{"formula": "Cu2Co3Ho(0001)", "sg": "P6/mmm", "case": "outermost layer 3 Co, subsurface HoCu2", "xc": "r2SCAN", "work function Φ [eV]": 4.7}